| compound | system | method | remark | result |
|---|---|---|---|---|
| substitutional Ta on the Li site at the 180° (11-20) domain wall of LiTaO3 (R3c) | the Y wall, charge +4, defect at (0.25, 0.25, 0.25) of the non-polar parent's rhombohedral cell, one defect per 81 Å² of wall | r²SCAN+rVV10 | not checked against measurements; the periodic cell distorts the wall's potential step; uncorrected for its images' field, which can attract the wall | domain-wall binding energy of the defect (positive = bound) 0.042 eV; absolute value of the defect energy difference between the two domains 0.000 eV |
| substitutional Mg_Zr defect at the (010) 180° domain wall of Pca2_1 ZrO2 | with the tetragonal pattern reversed and the polar layers in register, which is locally Pbca, charge -2, defect at (0, 0, 0) of the non-polar parent's cell, one defect per 54 Å² of wall | LDA on r²SCAN+rVV10 geometries | not checked against measurements; uncorrected for its images' field, which can attract the wall | domain-wall binding energy of the defect (positive = bound) 0.035 eV; absolute value of the defect energy difference between the two domains 0.001 eV |
| (Y_Hf, V_O) defect pair at the 180° domain wall parallel to (100) in the polar orthorhombic Pca2₁ phase of HfO2 | with the tetragonal pattern reversed and the polar layers in register, charge +1, defect at (0, 0, 0) and (-0.25, -0.25, 0.25) of the non-polar parent's cell, 3-fold O site, one defect per 51 Å² of wall | PBEsol on r²SCAN+rVV10 geometries | not checked against measurements; the wall slides freely from some places; the wall is held partway through a step, so it depends on the defects' spacing; uncorrected for its images' field, which can attract the wall | domain-wall binding energy of the defect (positive = bound) 1.065 eV |
| substitutional H_O defect at the (010) 180° domain wall of Pca2_1 Hf0.5Zr0.5O2 | with the tetragonal pattern kept and the polar layers in register, cations ordered in planes that alternate along c, charge +1, defect at (0.25, 0.75, 0.25) of the non-polar parent's cell, 3-fold O site, one defect per 53 Å² of wall | PBEsol on r²SCAN+rVV10 geometries | not checked against measurements; uncorrected for its images' field, which can attract the wall | domain-wall binding energy of the defect (positive = bound) 0.051 eV; absolute value of the defect energy difference between the two domains 0.012 eV |
| paired Si_Al and C_N substituents at the 180° DW on (11-20) in wz-AlN | the armchair inversion boundary, charge 0, defect at (0.333, 0.667, 0) and (-0.333, 0.333, 0) of the non-polar parent's cell, one defect per 107 Å² of wall | PBEsol on r²SCAN+rVV10 geometries | not checked against measurements | domain-wall binding energy of the defect (positive = bound) 0.034 eV; absolute value of the defect energy difference between the two domains 0.000 eV |
| substitutional Gd_Hf defect at the (100) 180° domain wall of Pca2_1 HfO2 | with the tetragonal pattern reversed and the polar layers in register, charge -1, defect at (0, 0, 0) of the non-polar parent's cell, one defect per 51 Å² of wall | r²SCAN on r²SCAN+rVV10 geometries | not checked against measurements; uncorrected for its images' field, which can attract the wall | domain-wall binding energy of the defect (positive = bound) 0.220 eV; absolute value of the defect energy difference between the two domains 0.003 eV |
| vacancy–impurity pair (Ga vacancy, O on the N site) at the 180° (10-10) domain wall in wurtzite-phase GaN | the zigzag inversion boundary IDB*, charge -2, defect at (0.333, 0.667, 0) and (-0.333, 0.333, 0) of the non-polar parent's cell, one defect per 99 Å² of wall | r²SCAN on r²SCAN+rVV10 geometries | not checked against measurements; uncorrected for its images' field, which can attract the wall | domain-wall binding energy of the defect (positive = bound) 0.665 eV; absolute value of the defect energy difference between the two domains 0.000 eV |
| substitutional Si_Hf defect at the (010) 180° domain wall of Pca2_1 HfO2 | with the tetragonal pattern reversed and the polar layers in register, which is locally Pbca, charge 0, defect at (0, 0, 0) of the non-polar parent's cell, one defect per 106 Å² of wall | LDA on r²SCAN+rVV10 geometries | not checked against measurements | domain-wall binding energy of the defect (positive = bound) 0.008 eV; absolute value of the defect energy difference between the two domains 0.000 eV |